r²SCAN run on wurtzite InSb [P63mc, hexagonal], ε_biax = -4.5% in the (0001) plane finished: lowest optical phonon frequency at Γ (imaginary shown as negative) = 28.98 cm^-1, κl,avg (300 K) = 11.23 W/(m K), phonon thermal conductivity κph in the plane normal to c at 300 K = 10.39 W/(m K), c-axis lattice thermal conductivity at 300 K = 12.91 W/(m K), direction-averaged lattice contribution to the thermal conductivity at 300 K with every element isotopically pure = 11.28 W/(m K) [experiment: unstrained InSb (F-43m): thermal conductivity = 15.5 W/(m K) (lattice part); unstrained InSb (zincblende, F-43m): thermal conductivity = 17 W/(m K) (298 K), thermal conductivity = 18 W/(m K) (298 K)]
HSE run on Ca2HgGe [Fm-3m, cubic] (remark: doubtful: the gap is so narrow that the bands may be crossed or inverted) finished: theoretical direct band gap = 0.049 eV
PET-OMAD-S (machine-learned potential) run on Mg2Pb3 [R-3m, rhombohedral] finished: V/N = 26.7 Å^3/atom
HSE run on Ba2Zn2O2SeTe [P3m1] finished: theoretical VBM–CBM gap = 1.94 eV
GGA-PBEsol run on Ga3AlNAs3 [Amm2, orthorhombic] finished: V/N = 19.6 Å^3/atom
MACE-MPA-0 (machine-learned potential) run on CaAuRuSi2 [I-4m2, tetragonal] finished: V/N = 17.8 Å^3/atom
r²SCAN run on BSi2As [I-42d, tetragonal] finished: θD^el = 665.2 K
HISS run on VSb2 [I4/mcm, tetragonal], ε_biax = -3% in the (110) plane (remark: without LO-TO splitting) finished: highest optical phonon frequency at Γ = 306 cm^-1
optPBE-vdW run on Zr3GaN [Cmcm, orthorhombic] finished: electronic density of states near the Fermi level (within about 0.4 eV) = 0.624 states/eV per atom
r²SCAN run on Sb2Ga2S5Se [C2, monoclinic] (remark: doubtful) finished: hole effective mass (harmonic mean over directions) = 1.120 m₀
GGA-PBEsol run on Cd2Sn3O8 [C2/m, monoclinic] (remark: doubtful) finished: hole effective mass (harmonic mean over directions) = 2.532 m₀
PET-OMat-S (machine-learned potential) run on BaCaRh2Ge2 [P4mm] finished: lowest optical phonon frequency at Γ (imaginary shown as negative) = 77.29 cm^-1
GGA-PBEsol run on RhNiAg4 [Pmmm, orthorhombic] finished: net spin moment = 0.09 μB per atom
r²SCAN run on beta-WB [Cmcm], +1% uniaxial strain along [001] finished: maximum first-shell bond length around tungsten = 2.477 Å, ⟨ε⊥⟩ = -0.280 %
HSE run on WRu3Co2 [P-6m2, hexagonal] (remark: doubtful) finished: ΔHf = 0.13 eV/atom
r²SCAN run on LiSbSe2 [R-3m, rhombohedral] finished: ΔHf = -0.71 eV/atom